According to r2SCAN+rVV10, orthorhombic Ag3Au5 (Cmmm) has a ρ of 15.90 g cm⁻³, an E_hull (compound itself excluded from the hull) of 3 meV per atom, a cohesion energy of 3.64 eV per atom and a density of states at the Fermi energy of 0.25 per eV per atom.
According to r2SCAN+rVV10, SrLa2Te4 (I-42d) has a ρ of 6.29 g cm⁻³, an E_hull (compound itself excluded from the hull) of -1 meV per atom and a cohesion energy of 4.85 eV per atom.
At the r2SCAN level, tetragonal Mg4Zr (I4/mmm) shows a ρ of 2.82 g cm⁻³, an E_hull (compound itself excluded from the hull) of 14 meV per atom, a cohesion energy of 2.50 eV per atom and a density of states at the Fermi energy of 0.48 per eV per atom.
At the r2SCAN+rVV10 level, Y3Cu4Ge4 (Immm) shows a ρ of 6.84 g cm⁻³, a cohesion energy of 4.84 eV per atom and a density of states at the Fermi energy of 0.388 per eV per atom.
At the PBEsol level, Hf2Ge (I4/mcm) shows a ρ of 12.66 g cm⁻³, an E_hull (compound itself excluded from the hull) of -46 meV per atom and a density of states at the Fermi energy of 0.42 per eV per atom.
According to r2SCAN, rhombohedral PdAu4 (R-3m) has a ρ of 17.48 g cm⁻³, an E_hull (compound itself excluded from the hull) of 34 meV per atom, a cohesion energy of 3.60 eV per atom and a density of states at the Fermi energy of 0.34 per eV per atom.
According to r2SCAN, hexagonal Sc2Ni3Si (P63/mmc) has a ρ of 5.98 g cm⁻³, an E_hull (compound itself excluded from the hull) of -37 meV per atom, a cohesion energy of 5.18 eV per atom and a density of states at the Fermi energy of 0.45 per eV per atom.
According to r2SCAN, monoclinic Hf2S3 (C2/m) has a ρ of 7.61 g cm⁻³, an E_hull (compound itself excluded from the hull) of 5 meV per atom, a cohesion energy of 6.08 eV per atom and a density of states at the Fermi energy of 0.40 per eV per atom.